Simulation summary

GeSi₃O₈ (space group #143); DFT (PBE); orientationally averaged effective hole mass (harmonic average) 1.918 m0
Hf2ZrSnO8 (space group P1), +1.6% uniaxial strain along [001]; DFT (PBEsol) (remark: doubtful); orientationally averaged effective hole mass (harmonic average) 2.792 m0
Al₂CdTe₄ (space group #82), external pressure of 4 GPa; DFT (PBEsol); orientationally averaged effective hole mass (harmonic average) 0.249 m0
AlGaMgO₄ (space group #74); DFT (PBEsol); orientationally averaged effective hole mass (harmonic average) 1.642 m0
SnCsBrI₂ perovskite (space group #123), +1.5% equibiaxial strain in (001), other strain components zero; DFT (PBEsol) (remark: doubtful: the gap is so narrow that the bands may be inverted); orientationally averaged effective hole mass (harmonic average) 0.030 m0
TiHf₃O₈ (space group #121), uniaxial strain ∥ [110]: +2.4%; GLLB-SC; orientationally averaged effective hole mass (harmonic average) 1.969 m0
Mo₄Se₅S₃ (space group #8); DFT (LDA); orientationally averaged effective hole mass (harmonic average) 0.895 m0
ScBN₂ (space group #156), with the lattice vectors of InBN₂; LAK; orientationally averaged effective hole mass (harmonic average) 0.979 m0
Zn₂CdMgS₄ (space group #156); PBE+D3(BJ); orientationally averaged effective hole mass (harmonic average) 0.544 m0
ZrHf₃O₈ (space group #1); mBJ (remark: doubtful); orientationally averaged effective hole mass (harmonic average) 2.598 m0
Ga₂H₃P₃O₉ (space group #176); DFT (PBEsol) (remark: doubtful); orientationally averaged effective hole mass (harmonic average) 6.258 m0
Zn₆K₂O₇ (space group #136), -0.75% equibiaxial strain in (100); DFT (PBEsol) (remark: doubtful: the cell's symmetry or starting geometry may have kept it from a lower structure); orientationally averaged effective hole mass (harmonic average) 1.067 m0; elastic strain energy 0.749 meV/atom